- 1T-PtSe₂ monolayer, free-standing, with one top-side Se point vacancy and one Cd atom: rev-vdW-DF2 on r2SCAN+rVV10 geometries (remark: not checked against measurements; assumes that the spin changes freely) out-of-plane diffusion barrier across the sheet from the top side, from the landing site 1.74 eV, activation energy for passing through the sheet from below, starting from the landing site 1.02 eV
- 1T-PtSe₂ monolayer, free-standing, with one top-side Se point vacancy and one Ir atom: RPBE on r2SCAN+rVV10 geometries (remark: not checked against measurements; may not be converged; from below, a trap on the path costs more to leave; assumes that the spin changes freely) out-of-plane diffusion barrier across the sheet from the top side, from the landing site 2.56 eV, activation energy for passing through the sheet from below, starting from the landing site 0.47 eV
- single Fe atom on freestanding pristine monolayer 1T-TiS₂: r2SCAN+rVV10 (remark: not checked against measurements) out-of-plane migration barrier through the layer from the landing site 1.94 eV
- individual Ir atom on a free-standing 1H-WSe₂ membrane with a defect cut from its upper face by removing one W and three Se atoms bonded to it: RPBE on r2SCAN+rVV10 geometries (remark: not checked against measurements; leaving the opening costs more) activation energy for passing through the sheet from below, starting from the landing site 0.06 eV
- one Ru atom on free-standing pristine monolayer h-BN, at 2% biaxial tension: HSE06+rVV10 on r2SCAN+rVV10 geometries (remark: not checked against measurements) out-of-plane migration barrier through the layer from the landing site 5.69 eV
- one Ru atom on free-standing pristine monolayer 1T-SnS2: RPBE on r2SCAN+rVV10 geometries (remark: not checked against measurements; assumes that the spin changes freely) out-of-plane migration barrier through the layer from the landing site 1.94 eV
- single Au atom on freestanding 1H-WSe₂ monolayer with an Se divacancy formed by removing the top and bottom Se atoms of one column: HSE06+rVV10 on r2SCAN+rVV10 geometries (remark: not checked against measurements) out-of-plane migration barrier through the layer from the landing site 2.37 eV
- 1T-PtSe₂ monolayer, free-standing, with one top-side Se point vacancy and one Bi atom: r2SCAN+rVV10 (remark: not checked against measurements; may not be converged) out-of-plane diffusion barrier across the sheet from the top side, from the landing site 3.34 eV, activation energy for passing through the sheet from below, starting from the landing site 1.28 eV
- one Pd atom on free-standing pristine monolayer h-BN, at 6% biaxial tension: r2SCAN+rVV10 (remark: not checked against measurements) out-of-plane migration barrier through the layer from the landing site 3.96 eV
- single Sr atom on freestanding pristine monolayer TaS₂ in the 1H phase: RPBE on rev-vdW-DF2 geometries (remark: not checked against measurements) out-of-plane migration barrier through the layer from the landing site 6.56 eV